Computed values

| Compound | Space group | Theory | Largest lasting magnetic moment of any d shell in the paramagnetic regime [Bohr magnetons] | Largest unscreened (instantaneous) d-shell local moment [Bohr magnetons] | Quasiparticle mass renormalization |
|---|---|---|---|---|---|
| W₃VS₈ | P6̄m2, hexagonal | PBEsol+DMFT | 0.472 | 1.815 | 1.430 |
| Ti₅Te₄ | I4/m, tetragonal | PBEsol+DMFT | 0.254 | 1.704 | 1.299 |